Computed values

DFT (LDA) run on tetragonal Sc3CoPt2 (P4/mmm, tetragonal), +0.75% biaxial strain parallel to (001) (remark: doubtful) finished: magnetic moment per atom = 0.01 μB/atom
DFT (LDA) run on BeMn2Se2Te (P3m1) (remark: not the ground state) finished: magnetic moment per atom = 1.63 μB/atom
DFT-PBEsol run on triclinic GaVSe4 (P-1, triclinic) finished: magnetic moment per atom = 0.00 μB/atom
DFT-PBEsol run on orthorhombic Sr3NiN3 (Cmcm, orthorhombic) finished: magnetic moment per atom = 0.00 μB/atom
SOGGA run on hexagonal CoNiAg2 (P-6m2, hexagonal) finished: magnetic moment per atom = 0.50 μB/atom
DFT-PBEsol run on triclinic Co2PdPtNi5 (P1, triclinic) (remark: doubtful: it relaxed to a cell whose proportions differ from the given one's by over 8%) finished: magnetic moment per atom = 0.85 μB/atom
DFT-r2SCAN run on tetragonal Mn4CoAl5 (P4/mmm, tetragonal), +1% biaxial strain parallel to (001) finished: magnetic moment per atom = 1.05 μB/atom
DFT-PBEsol run on AgRuNi2C (P4/mmm), on the lattice of MgRuNi2C (remark: doubtful) finished: magnetic moment per atom = 0.00 μB/atom
BEEF-vdW run on CoCu4Al2 (I4mm) finished: magnetic moment per atom = 0.24 μB/atom
DFT-r2SCAN run on monoclinic Ba3IrO6 (C2/m, monoclinic) finished: magnetic moment per atom = 0.30 μB/atom
DFT-r2SCAN run on tetragonal Nb4W5Co (P4/mmm, tetragonal) finished: magnetic moment per atom = 0.20 μB/atom
BEEF-vdW run on monoclinic Ni6Mn5Fe (C2/m, monoclinic) (remark: doubtful) finished: magnetic moment per atom = 0.90 μB/atom
DFT-HSE06 run on trigonal FeCo9Pd2 (P3m1, trigonal), fixed FeCo9Ni2 cell (remark: doubtful: the cell isn't fully relaxed) finished: magnetic moment per atom = 1.77 μB/atom
optB86b-vdW run on tetragonal Ni12MgSi3 (P4/mmm, tetragonal) finished: magnetic moment per atom = 0.06 μB/atom
DFT-HSE06 run on tetragonal Fe3Ir (P4/mmm, tetragonal) finished: magnetic moment per atom = 2.47 μB/atom
DFT-r2SCAN run on tetragonal Ag2Ni5 (I4/mmm, tetragonal) finished: magnetic moment per atom = 0.50 μB/atom
DFT-HSE06 run on tetragonal GdZnAsO (P4/nmm, tetragonal) finished: magnetic moment per atom = 1.75 μB/atom
WC run on monoclinic TaNi7 (C2/m, monoclinic) finished: magnetic moment per atom = 0.09 μB/atom
optPBE-vdW run on trigonal Ba3FeSn2O9 (P-3m1, trigonal), -1.6% [11-20] uniaxial strain finished: magnetic moment per atom = 0.27 μB/atom
DFT-r2SCAN run on tetragonal FePt4Zn (P4/mmm, tetragonal) finished: magnetic moment per atom = 0.67 μB/atom
DFT (LDA) run on tetragonal Mn2FePtNi2 (P4mm, tetragonal) finished: magnetic moment per atom = 1.90 μB/atom
DFT-r2SCAN run on Pt4CoAl5 (P4/mmm) finished: magnetic moment per atom = 0.09 μB/atom
DFT-r2SCAN run on rhombohedral Hf3Cr2C2N3 (R3m, rhombohedral) finished: magnetic moment per atom = 0.52 μB/atom
WC run on tetragonal MnNi2Pd2Cu3 (P4mm, tetragonal) finished: magnetic moment per atom = 0.49 μB/atom